crystal & symmetry & case & method & remark & result \\
\hline
SnMgCa & P4/nmm, no. 129 & $\mathrm{As_{Sn}}$, substitution level 1/8 & r²SCAN & - & length of lattice vector a 4.591 angstrom; c-axis lattice parameter 7.672 angstrom; average distance from the impurity site to the 9 nearest atoms 3.134 angstrom; relative change in mean atomic volume -1.874 % \\
Zn$_4$PtLa$_5$(1 0 1) slab & P4/mmm, no. 123 & slab thickness = 14.5 Å & r2SCAN+SOC & - & density of states within about 0.2 eV of the Fermi energy 0.957 states/eV per atom \\
MoTiHf$_2$N$_2$ & Amm2, no. 38 & $\mathrm{P_{N}}$ (next to 4 Hf, 1 Mo and 1 Ti), substitution level 1/8 & MS-PBEl & doubtful: it includes the strain energy of another functional's geometry & substitution energy E$_{sub}$ 2.82 eV \\
Zn$_2$Zr$_3$Sc$_2$ & R3m, no. 160 & neutral $\mathrm{Vac_{Zn}}$ (next to 6 Sc, 3 Zn and 2 Zr), 28-atom supercell, referenced to the pure elements & HSE06 & doubtful: it includes the strain energy of another functional's geometry & ΔE$_f$ 2.21 eV \\
Fe$_5$Ge & P$\bar{3}$m1, no. 164 & neutral $\mathrm{Vac_{Fe}}$ (next to 11 Fe and 3 Ge), 36-atom host supercell & r²SCAN & - & density of states within about 0.4 eV of the Fermi energy 0.540 states/eV per atom; spin polarization near the Fermi level -35.24 %; net spin magnetization integrated over the cell 75.51 Bohr magnetons; maximum spin magnetic moment on a single atom 2.895 Bohr magnetons \\
ZnCuLuAs$_2$ & P3m1, no. 156 & - & r²SCAN & - & E$_{form}$ -0.76 eV per atom \\
ScMo2Al4 & I4/mmm & neutral Mo vacancy, 28-atom cell & vdW-DF3-opt2 & - & density of states within about 0.4 eV of the Fermi energy 0.496 states/eV per atom \\
MgSc2Au2 & P4/mbm & (100) surface, 19.1 Å film & MS-B86bl & doubtful: it includes the strain energy of another functional's geometry & specific surface energy 1.48 J/m² \\